Crystal	Symmetry	System	Functional	Remark	Result
monoclinic ScBi₂O₄F	C2/m, no. 12	-	BEEF-vdW	-	volume per atom 14.3 Å3/atom
tetragonal Al₃CuRu₂	P4/mmm, no. 123	-	r2SCAN meta-GGA	-	volume per atom 13.2 Å3/atom
tetragonal Ag₂Ca₃Si	P4/mmm, no. 123	-	DFT-LDA	-	ΔE_f -0.37 eV/atom
tetragonal CoCd₄	I4/m, no. 87	-	r2SCAN meta-GGA	-	ΔE_f 0.22 eV/atom
monoclinic Pb₂Na₂S₃	C2/m, no. 12	uniaxial strain ∥ [001]: +1.5%, transverse dimensions constant	DFT (PBEsol)	-	strain energy E_s 0.691 meV atom⁻¹; σ (uniaxial, tension positive) 0.521 GPa
triclinic Sn₃Al₂SiO₁₁	P1, no. 1	-	optB88-vdW	-	calculated E_g 0.95 eV
rhombohedral Ba₂SSe	R3̄m, no. 166	-0.8% [0001] uniaxial strain	N12-SX	-	calculated smallest valence-to-conduction band gap at the same k-point 3.233 eV
orthorhombic Ga₂AuZnBa	Imm2, no. 44	in the BaMgAuGa₂ lattice	DFT (PBEsol)	-	electron-phonon resistivity at 300 K 38.5 μΩ cm
In3NSb2	I-4m2	-	DFT (PBEsol)	-	DOS within ~0.2 eV of E_F 0.327 states/eV per atom
monoclinic HgZnPt₂Hf₂	C2/m, no. 12	ε_biax = +1.6% in the (001) plane	TM	-	volume per atom 17.9 Å3/atom
Ti2VBi	P4/mmm	-	PET-OMat-S (machine-learned potential)	without LO-TO splitting	highest optical phonon frequency at Γ 253 cm^-1
ScInGa2N4	P3m1	-	CAM-B3LYP	-	calculated smallest valence-to-conduction band gap at the same k-point 5.192 eV
tetragonal W₃Ge	P4/mmm, no. 123	-	r2SCAN+SOC	-	ΔE_f 0.40 eV/atom
rhombohedral AlScY₂O₆	R3̄, no. 148	in the La₂ScAlO₆ lattice	HSE06 hybrid DFT	-	calculated smallest valence-to-conduction band gap at the same k-point 5.997 eV
trigonal Mn₃HgSe₃Te	P3m1, no. 156	-	r2SCAN meta-GGA	not the ground state	density ρ 5.394 g/cm3; mean NN distance 2.612 angstrom; unit-cell edge length a 4.322 angstrom; length of lattice vector c 13.89 angstrom; mean distance between the manganese site and the 4 closest atoms 2.602 angstrom
Ni2Te	Cmcm	+0.5% biaxial strain in the (010) plane	rVV10	-	DOS within ~0.2 eV of E_F 1.235 states/eV per atom; strain energy E_s 0.271 meV atom⁻¹; mean in-plane stress σ_∥ (positive = tensile) 0.405 GPa
monoclinic CdGeAsSb	Cc, no. 9	(100)-plane biaxial strain: +2%, cell clamped out of plane	DFT (PBEsol)	-	strain energy E_s 8.411 meV atom⁻¹; mean in-plane stress σ_∥ (positive = tensile) 2.317 GPa
orthorhombic ZnAg₂GeS₂Te₂	Fmm2, no. 42	-	PBEsol+D3(BJ)	doubtful: it includes the strain energy of another functional's geometry	ΔE_f -0.15 eV/atom
CsCl-type ruthenium aluminide	-	-2.4% [001] uniaxial strain	r2SCAN meta-GGA	-	DOS within ~0.2 eV of E_F 0.742 states/eV per atom; average v_F 5.894 10⁵ m/s; unscreened plasma energy averaged over polarisation directions 8.106 eV; in-plane Drude plasma frequency 8.062 eV; intraband plasma frequency ω_p (E ∥ c) 8.194 eV; bulk resistivity × MFP, directional mean 5.533 10⁻¹⁶ Ω m²
trigonal IrTlTe₂	P3̄m1, no. 164	-	SevenNet-0 (machine-learned potential)	-	volume per atom 28.5 Å3/atom
cubic IrAsTe	P2₁3, no. 198	-	DFT (PBEsol)	without LO-TO splitting	highest optical phonon frequency at Γ 247 cm^-1
tetragonal SnMnCd	P4/nmm, no. 129	-	r2SCAN+rVV10	not the ground state	DOS within ~0.4 eV of E_F 0.513 states/eV per atom; highest spin moment of any atom 4.037 μB
orthorhombic Ga₄InSb₃P₂	Imm2, no. 44	-	PET-MAD-S 1.6+D3(BJ) (machine-learned potential)	-	VRH shear modulus G 33.66 GPa; VRH Young's modulus 84.70 GPa; largest normal-mode wavenumber at the simulation cell's Brillouin-zone center 354.5 cm^-1; E_mix (ref. InGa₄Sb₅ and InGa₄P₅, both Imm2) 51.72 meV atom⁻¹; ν_VRH 0.258; empirical-model Hv 5.083 GPa
cubic AlNiWTi	F4̄3m, no. 216	-	PET-OMat-S (machine-learned potential)	-	B_0 160 GPa